First-principles data

crystal & space group & case & method & remark & result \\
\hline
o-HfO2 & Pca21, orthorhombic & Va_O-Mg_Hf, charge +1, spin 1/2, on the O site with 3 Hf at a mean 2.10 Å, about C1 symmetry, nucleus: O with 4 Hf at 2.14 to 2.21 Å, 2.69 Å from the atom with the most spin & r²SCAN on HSE06 geometries & this charge is never the stable one; the electron may be partly the host's own & ¹⁷O quadrupole coupling constant -1.82 MHz; local spin population from Voronoi analysis 0.025 electrons \\
alpha-Al2O3 & R-3c & La on Al's site next to interstitial O, charge +2, spin 1, about C1 symmetry, nucleus: O with 1 O at 1.32 Å, 2 Al at 1.88 to 2.11 Å and 1 La at 2.60 Å, 5.15 Å from the atom with the most spin & r²SCAN on HSE06 geometries & - & ¹⁷O quadrupole coupling constant -15.0 MHz; local spin population from Voronoi analysis 0.262 electrons \\
monoclinic ZrO2 & P21/c, monoclinic & Ta_Zr, charge 0, spin 1/2, about C1 symmetry, nucleus: O with 3 Zr at 2.17 to 2.25 Å and 1 Ta at 2.23 Å, 2.23 Å from the atom with the most spin & r²SCAN on HSE06 geometries & - & ¹⁷O quadrupole coupling constant -1.41 MHz; local spin population from Voronoi analysis 0.025 electrons \\
HfZrO4 & Pc, monoclinic & H_i-Y_Zr, polar orthorhombic phase, Hf and Zr in alternate (001) planes, charge -1, spin 1/2, about C1 symmetry, nucleus: O with 2 Hf at 2.13 to 2.28 Å and 2 Zr at 2.14 to 2.21 Å, 2.21 Å from the atom with the most spin & HSE06 & this charge is never the stable one; the sign means little, as η is near 1 & ¹⁷O quadrupole coupling constant 1.27 MHz; EFG asymmetry parameter η 0.95 \\
monoclinic Ga2O3 & - & Hg_Ga, charge +1, spin 1, on the Ga site with 6 O at a mean 2.00 Å, about Cs symmetry, nucleus: O with 2 Ga at 1.83 Å and 1 Hg at 2.09 Å, 2.09 Å from the atom with the most spin & r²SCAN on HSE06 geometries & - & ¹⁷O quadrupole coupling constant 8.44 MHz; local spin population from Voronoi analysis 0.166 electrons \\